When the GeO₄Zn₂(112̄0) surface (space group R3̄) is calculated with HSE06, as a correction to r2SCAN (remark: about 0.8 eV less on a face of like energy), the depth of the HSE06 conduction band minimum below the vacuum level is 5.03 eV and the HSE06-calculated ionization energy (IE) is 9.08 eV.
We ran r2SCAN meta-GGA on AgGaHg₂S₄ (space group I4̄2m) and found that its V/N is 23.7 Å3/atom.
When Ag₂S₄SnZn (space group I4̄) is calculated with HSE06+D3, the theoretical bandgap energy is 1.74 eV.
We ran r2SCAN+rVV10 on GeO₆TeZn (space group P4₂nm) and found that its V/N is 10.3 Å3/atom.
We ran HSE06 hybrid DFT on Cd₂CuInS₄ (space group I4̄2m) and found that its theoretical direct band gap is 1.47 eV and its theoretical band gap with SOC is 1.46 eV.
We ran r2SCAN meta-GGA on nickel at an interstitial site (Niᵢ) in Gd₂O₇Si₂ (space group P2₁/c) and found that its single-atom nickel binding energy in the host is -3.37 eV, its relaxation volume of one Ni interstitial is 17.2 Å3 and its net spin moment change of the simulation cell after inserting one nickel atom is 0.00 μ_B.
We ran HSE06 hybrid DFT on Bi15Zr16SbO56 (space group R-3m) and found that its theoretical bandgap energy is 3.34 eV.
When CaTe (space group P6₃/mmc) is calculated with r2SCAN+rVV10, the ΔEf is -1.88 eV per atom. Measurements on CaTe (Fm-3m) find a formation enthalpy of -272.1 kJ/mol.
When PrPtBi (space group F-43m) is calculated with r2SCAN+rVV10 (remark: 4f levels left out), the theoretical bandgap energy is 0.00 eV.
We ran r2SCAN meta-GGA on Mo₂PPt (space group C2/m) and found that its ΔEf is -0.34 eV per atom.
We ran r2SCAN meta-GGA on C₁₆Lu₇Nb₈Sr (space group P1̄) and found that its K0 is 205 GPa.
When HgTeTl₂ (space group R3̄m) is calculated with r2SCAN+rVV10, the K0 is 25 GPa.
We ran r2SCAN meta-GGA on a neutral copper monovacancy (V_Cu) in Cs₂Cu₂S₄Th (space group C2/m) and found that its vacancy-induced change in total magnetic moment is 0.00 μ_B.
We ran r2SCAN+rVV10 on a neutral zinc monovacancy (V_Zn) in Ag₂GeS₃SeZn (space group Cm) and found that its vacancy-induced change in total magnetic moment is 0.00 μ_B.
When AlAsO4 (space group I-4) is calculated with r2SCAN+rVV10, the electron effective mass m* is 0.55 m₀.
When ordered Sb₂Te₁.₅Se₁.₅ (space group Cm) is calculated with r2SCAN+D4, the interlayer sliding barrier is 1.96 meV/Å^2 and the interlayer sliding barrier (at the harder gap if there are two) is 1.96 meV/Å^2.